DFT results

| compound | symmetry | system | functional | remark | result |
|---|---|---|---|---|---|
| fluorite calcium fluoride | - | F<sub>i</sub>–F<sub>i</sub> pair, most stable geometry for each charge state | DD-r²SCAN | the spin is unsure; the supercell may bias an open shell's anisotropy; not checked against measurements | lowest principal value of the force dipole tensor at defect charge q = +1, Fermi level at the top of the valence band (positive when it dilates the crystal) 8.9 eV; P<sub>2</sub> (principal elastic dipole components ordered P<sub>1</sub> ≤ P<sub>2</sub> ≤ P<sub>3</sub>, positive = expansive), q = +1, E<sub>F</sub> = E<sub>VBM</sub> 10.9 eV; largest elastic dipole eigenvalue at charge +1, Fermi energy at the valence-band maximum (positive if the lattice expands) 11.7 eV |
| α-Al2O3 | R-3c | Ge on Al's site next to interstitial O, in its lowest form at each charge | DD-r²SCAN | not checked against measurements | lowest principal value of the force dipole tensor at defect charge q = -3, Fermi level at the top of the valence band (positive when it dilates the crystal) 19.6 eV; P<sub>2</sub> (principal elastic dipole components ordered P<sub>1</sub> ≤ P<sub>2</sub> ≤ P<sub>3</sub>, positive = expansive), q = -3, E<sub>F</sub> = E<sub>VBM</sub> 52.0 eV; largest elastic dipole eigenvalue at charge -3, Fermi energy at the valence-band maximum (positive if the lattice expands) 57.5 eV |
| Ge (germanium) | - | Os<sub>Ge</sub> center, most stable geometry for each charge state | DD-r²SCAN | - | lowest principal value of the force dipole tensor at defect charge q = -1, Fermi level at the top of the valence band (positive when it dilates the crystal) -2.3 eV; P<sub>2</sub> (principal elastic dipole components ordered P<sub>1</sub> ≤ P<sub>2</sub> ≤ P<sub>3</sub>, positive = expansive), q = -1, E<sub>F</sub> = E<sub>VBM</sub> -2.1 eV; largest elastic dipole eigenvalue at charge -1, Fermi energy at the valence-band maximum (positive if the lattice expands) 3.1 eV |
| sinoite (disilicon dinitride oxide) | - | C<sub>N</sub>–B<sub>Si</sub> pair, most stable geometry for each charge state | DD-r²SCAN | the pair may not be bound; not checked against measurements | lowest principal value of the force dipole tensor at defect charge q = -2, Fermi level at the top of the valence band (positive when it dilates the crystal) -1.3 eV; P<sub>2</sub> (principal elastic dipole components ordered P<sub>1</sub> ≤ P<sub>2</sub> ≤ P<sub>3</sub>, positive = expansive), q = -2, E<sub>F</sub> = E<sub>VBM</sub> 3.3 eV; largest elastic dipole eigenvalue at charge -2, Fermi energy at the valence-band maximum (positive if the lattice expands) 4.6 eV |
| bixbyite indium oxide | - | N<sub>O</sub>–Hf<sub>In</sub> pair, most stable geometry for each charge state | DFT-r2SCAN | the pair may not be bound; the supercell may bias an open shell's anisotropy; not checked against measurements | lowest principal value of the force dipole tensor at defect charge q = +1, Fermi level at the top of the valence band (positive when it dilates the crystal) 0.1 eV; P<sub>2</sub> (principal elastic dipole components ordered P<sub>1</sub> ≤ P<sub>2</sub> ≤ P<sub>3</sub>, positive = expansive), q = +1, E<sub>F</sub> = E<sub>VBM</sub> 1.2 eV; largest elastic dipole eigenvalue at charge +1, Fermi energy at the valence-band maximum (positive if the lattice expands) 2.7 eV |
| zircon (ZrSiO<sub>4</sub>) | - | P<sub>Si</sub>–F<sub>O</sub> pair, most stable geometry for each charge state | DD-r²SCAN | not checked against measurements | lowest principal value of the force dipole tensor at defect charge q = 0 (positive when it dilates the crystal) 0.5 eV; intermediate eigenvalue of the elastic dipole tensor in charge state 0 (positive for lattice expansion) 2.5 eV; largest eigenvalue of the defect force-dipole tensor at charge 0 (positive when the defect expands the lattice) 8.6 eV |
| monoclinic ZrO2 | P21/c | Sr on Zr's site next to interstitial H, in its lowest form at each charge | DD-r²SCAN | the pair may not be bound; not checked against measurements | lowest principal value of the force dipole tensor at defect charge q = -3, Fermi level at the top of the valence band (positive when it dilates the crystal) 16.3 eV; P<sub>2</sub> (principal elastic dipole components ordered P<sub>1</sub> ≤ P<sub>2</sub> ≤ P<sub>3</sub>, positive = expansive), q = -3, E<sub>F</sub> = E<sub>VBM</sub> 18.1 eV; largest elastic dipole eigenvalue at charge -3, Fermi energy at the valence-band maximum (positive if the lattice expands) 30.0 eV |
| HfZrO<sub>4</sub> (HZO) | Pc | Y<sub>Hf</sub>–N<sub>O</sub> pair, ordered alloy, ground-state structure in each charge state | DFT-r2SCAN | not checked against measurements | lowest principal value of the force dipole tensor at defect charge q = +2, Fermi level at the top of the valence band (positive when it dilates the crystal) 9.5 eV; P<sub>2</sub> (principal elastic dipole components ordered P<sub>1</sub> ≤ P<sub>2</sub> ≤ P<sub>3</sub>, positive = expansive), q = +2, E<sub>F</sub> = E<sub>VBM</sub> 19.6 eV; largest elastic dipole eigenvalue at charge +2, Fermi energy at the valence-band maximum (positive if the lattice expands) 20.9 eV |
| GaAs (gallium arsenide) | - | Zn<sub>i</sub> center, minimum-energy geometry along the jump path | DFT-PBEsol | a rival form or path lies close; the same calculation in r2SCAN missed its lab check | lowest principal value of the force dipole tensor at defect charge q = 0 (positive when it dilates the crystal) 7.0 eV; intermediate eigenvalue of the elastic dipole tensor in charge state 0 (positive for lattice expansion) 7.0 eV; largest eigenvalue of the defect force-dipole tensor at charge 0 (positive when the defect expands the lattice) 7.6 eV |
| HfSiO<sub>4</sub> (hafnium silicate) | I4<sub>1</sub>/amd | Y<sub>Hf</sub>–Y<sub>Hf</sub> pair, most stable geometry for each charge state | HSEsol | the supercell may bias an open shell's anisotropy; not checked against measurements | lowest principal value of the force dipole tensor at defect charge q = 0 (positive when it dilates the crystal) 23.3 eV; intermediate eigenvalue of the elastic dipole tensor in charge state 0 (positive for lattice expansion) 25.7 eV; largest eigenvalue of the defect force-dipole tensor at charge 0 (positive when the defect expands the lattice) 31.6 eV |
| AlN (aluminum nitride) | - | C<sub>N</sub>–C<sub>N</sub> pair, most stable geometry for each charge state | DFT-r2SCAN | not checked against measurements | lowest principal value of the force dipole tensor at defect charge q = 0 (positive when it dilates the crystal) -5.4 eV; intermediate eigenvalue of the elastic dipole tensor in charge state 0 (positive for lattice expansion) 13.7 eV; largest eigenvalue of the defect force-dipole tensor at charge 0 (positive when the defect expands the lattice) 17.4 eV |
| AlAs (aluminum arsenide) | - | Fe<sub>Al</sub> center, most stable geometry for each charge state | DD-r²SCAN | not checked against measurements | lowest principal value of the force dipole tensor at defect charge q = -1, Fermi level at the top of the valence band (positive when it dilates the crystal) 0.7 eV; P<sub>2</sub> (principal elastic dipole components ordered P<sub>1</sub> ≤ P<sub>2</sub> ≤ P<sub>3</sub>, positive = expansive), q = -1, E<sub>F</sub> = E<sub>VBM</sub> 0.7 eV; largest elastic dipole eigenvalue at charge -1, Fermi energy at the valence-band maximum (positive if the lattice expands) 1.5 eV |